Calculated properties

| compound | symmetry | functional | energy of formation [eV per atom] |
|---|---|---|---|
| ordered HgI$_{1.75}$Br$_{0.25}$ | Pmm2 | r²SCAN+D3 | -0.4 |